- H monomer on Nb(100): r2SCAN+rVV10 nearest Nb neighbor distance at the minimum-energy binding site 1.96 Å, Δz from the clean surface's topmost atom, at the most stable binding site 1.43 Å, Bader charge at the most stable site -0.59 e, unsigned Hirshfeld spin moment of the adatom in its ground-state adsorption site 0.00 Bohr magnetons